{"formula": "ZnRu₂B", "sg": "Cmcm", "xc": "r²SCAN", "DOS(E_F) [per eV per atom]": 0.44}
{"formula": "Mn₄Y₃Ge₄", "sg": "Immm", "xc": "r²SCAN", "DOS(E_F) [per eV per atom]": 0.55}
{"formula": "VTi₆Sb", "sg": "Amm2", "xc": "r²SCAN", "DOS(E_F) [per eV per atom]": 0.83}
{"formula": "HoFe2Si2", "sg": "I4/mmm", "xc": "r²SCAN", "DOS(E_F) [per eV per atom]": 0.28}
{"formula": "Fe₂Sc₇Se₂", "sg": "Imm2", "xc": "r²SCAN", "DOS(E_F) [per eV per atom]": 0.40}
{"formula": "La10Ge4N3", "sg": "I4/mmm", "xc": "r²SCAN", "DOS(E_F) [per eV per atom]": 0.60}
{"formula": "LaPd6Cu6", "sg": "Immm", "xc": "r²SCAN", "DOS(E_F) [per eV per atom]": 0.30}
{"formula": "CdHg₂TeSe₂", "sg": "Cmc2₁", "xc": "r2SCAN+rVV10", "DOS(E_F) [per eV per atom]": 0.002}
{"formula": "AlGa₂ZnCa", "sg": "I4̄m2", "xc": "r²SCAN", "DOS(E_F) [per eV per atom]": 0.18}
{"formula": "Al₅Ag₁₂La₂", "sg": "R3̄m", "xc": "r²SCAN", "DOS(E_F) [per eV per atom]": 0.43}
{"formula": "IrLa", "sg": "P6₃/mmc", "xc": "r²SCAN", "DOS(E_F) [per eV per atom]": 0.35}
{"formula": "Cu₂CoY₈", "sg": "C2/m", "xc": "r²SCAN", "DOS(E_F) [per eV per atom]": 0.67}
{"formula": "MnGeO", "sg": "P1", "xc": "r²SCAN", "DOS(E_F) [per eV per atom]": 0.27}
{"formula": "AlPd₂Mg₈", "sg": "C2/m", "xc": "r²SCAN", "DOS(E_F) [per eV per atom]": 0.33}
{"formula": "FeHo₆Sb₂", "sg": "P6̄2m", "xc": "r2SCAN+rVV10", "DOS(E_F) [per eV per atom]": 0.79}
{"formula": "AlPtRh", "sg": "Pnma", "xc": "r²SCAN", "DOS(E_F) [per eV per atom]": 0.53}
{"formula": "In₄Sc", "sg": "I4/m", "xc": "r²SCAN", "DOS(E_F) [per eV per atom]": 0.71}
{"formula": "GaMoGe", "sg": "Fdd2", "xc": "r²SCAN", "DOS(E_F) [per eV per atom]": 0.59}
{"formula": "Ni₄Sc₇Y₃", "sg": "C2/m", "xc": "r²SCAN", "DOS(E_F) [per eV per atom]": 0.74}
{"formula": "GaCuPtHf", "sg": "F4̄3m", "xc": "r²SCAN", "DOS(E_F) [per eV per atom]": 0.30}
{"formula": "Be₃Ta", "sg": "R3̄m", "xc": "r²SCAN", "DOS(E_F) [per eV per atom]": 0.25}
{"formula": "Y2ZrNi9", "sg": "R-3m", "xc": "r²SCAN", "DOS(E_F) [per eV per atom]": 0.90}
{"formula": "MgAgAu2", "sg": "Fm-3m", "xc": "r²SCAN", "DOS(E_F) [per eV per atom]": 0.27}
{"formula": "Ca4Cu3Ga", "sg": "Pmm2", "xc": "r²SCAN", "DOS(E_F) [per eV per atom]": 0.60}
{"formula": "AgMg₃Ba₄", "sg": "P4/mmm", "xc": "r²SCAN", "DOS(E_F) [per eV per atom]": 0.96}
{"formula": "AlIn₃La₃", "sg": "C2/m", "xc": "r²SCAN", "DOS(E_F) [per eV per atom]": 0.51}
{"formula": "La2PtIn3", "sg": "P63/mmc", "xc": "r²SCAN", "DOS(E_F) [per eV per atom]": 0.48}
{"formula": "Sn₄Rh₂Sm", "sg": "Pnma", "xc": "r²SCAN", "DOS(E_F) [per eV per atom]": 0.28}
{"formula": "CdPdLi₄", "sg": "Cmcm", "xc": "r²SCAN", "DOS(E_F) [per eV per atom]": 0.34}
{"formula": "SnGaCu₂Ba", "sg": "P4/nmm", "xc": "r²SCAN", "DOS(E_F) [per eV per atom]": 0.49}
{"formula": "Ni6GaSn", "sg": "P4/mmm", "xc": "r²SCAN", "DOS(E_F) [per eV per atom]": 0.42}
{"formula": "Ho2RhGe2", "sg": "C2/m", "xc": "r²SCAN", "DOS(E_F) [per eV per atom]": 0.39}